Calculated properties

When BiSc3Se2 (space group C2/c) is calculated with r²SCAN, the modulus of rigidity is 43 GPa and the Young's modulus E is 108 GPa.